DFT results

| Crystal | Space group | System | Theory | Remark | Quadrupole coupling eQVzz/h of ⁹¹Zr [MHz] | Net spin on the atom (in its Voronoi cell) [electrons] |
|---|---|---|---|---|---|---|
| ordered Hf₀.₅Zr₀.₅O₂ | Pc | Ga_Hf-F_O complex, polar orthorhombic phase, Hf and Zr in alternate (001) planes, charge +1, spin 1/2, on the O site with 2 Hf and 1 Zr at a mean 2.11 Å, about C1 symmetry, nucleus: Zr with 7 O at 2.02 to 2.37 Å, 2.37 Å from the atom with the most spin | PBEsol on HSE06 geometries | a lower, rearranged state exists | -39.3 | -0.009 |
| monoclinic ZrO₂ | P2₁/c | Ga_Zr-C_O complex, charge +2, spin 1/2, on the O site with 3 Zr at a mean 2.09 Å, about C1 symmetry, nucleus: Zr with 6 O at 2.02 to 2.28 Å and 1 C at 2.68 Å, 2.68 Å from the atom with the most spin | DD-PBE0 on HSE06 geometries | - | -60.9 | 0.148 |